Computed values

Formula & Symmetry & Case & Theory & Remark & Result & experiment \\
\hline
Ta$_{2}$Te$_{2}$Se & No. 12 & free-standing 2D crystal, 2-layer & SOGGA & - & work function 4.71 eV & - \\
Al$_{6}$FeSi$_{2}$ (10$\bar{1}$0) surface & No. 189 & 11.5 Å slab & BEEF-vdW & doubtful: it includes the strain energy of another functional's geometry & surface energy 0.94 J/m2 & - \\
AlPtCoMn (110) surface & No. 216 & 8.4 Å slab & LDA & - & work function 4.88 eV & - \\
CuAu-ordered InCuS$_{2}$ & - & substitutional tantalum impurity at the indium site, 1 out of 8 & r2SCAN & - & theoretical widest gap near the Fermi level 0.540 eV; theoretical gap between filled and empty levels 0.164 eV & undoped InCuS2 (chalcopyrite, I-42d): band gap 1.5 eV \\
Nb$_{2}$TaN$_{3}$ & No. 164 & - & MS1 & - & density of states within about 0.4 eV of the Fermi level 0.190 states/eV per atom & - \\
Nb$_{3}$TaC$_{2}$ & No. 31 & - & r2SCAN & - & density of states within about 0.4 eV of the Fermi level 0.318 states/eV per atom & - \\
RhKF$_{6}$ (11$\bar{2}$0) surface & No. 148 & 7.5 Å slab & HSE12s & - & theoretical band gap 2.55 eV & - \\
2H-TaS2 & P63/mmc & - & r2SCAN+rVV10 & - & density of states within about 0.4 eV of the Fermi level 0.616 states/eV per atom & - \\
Ga$_{2}$Hg$_{3}$ZnV$_{2}$ & No. 69 & - & LDA & - & volume 15.8 Å³/atom & - \\
Ir$_{5}$WV$_{4}$ (101) surface & No. 123 & 10.8 Å slab & r2SCAN & - & mean distance to the nearest neighbour 2.532 Å; distance between the film's outermost nuclei 9.920 Å; shortest distance between two atoms 2.381 Å & - \\
ZrCaP$_{2}$O$_{8}$ & No. 12 & - & MACE-MPA-0 (machine-learned potential) & - & volume 13.8 Å³/atom & - \\
Fe$_{7}$Mn (100) surface & No. 139 & 5.9 Å slab & vdW-DF2 & doubtful & work function 4.73 eV & - \\
6H-BaFeO3 & P63/mmc & Ge substituting for Fe (site 1 of 2), 1 in 6 & r2SCAN & - & density of states within about 0.4 eV of the Fermi level 0.164 states/eV per atom; spin polarisation near the Fermi level 50.37 %; net spin moment of the cell 20 μB; largest spin moment on one atom 3.833 μB & - \\
AlV$_{2}$N & No. 166 & neutral vanadium-on-aluminum antisite defect, supercell of 28 atoms & rMS-RPBEl & - & density of states within about 0.4 eV of the Fermi level 0.828 states/eV per atom & - \\
SnAg$_{2}$RaS$_{4}$ (010) surface & No. 23 & 10.8 Å slab & HSE06 & - & electron affinity 3.79 eV & - \\
ZrTi$_{2}$CrN$_{4}$ & No. 160 & - & SevenNet-0 (machine-learned potential) & - & formation energy -1.36 eV/atom & - \\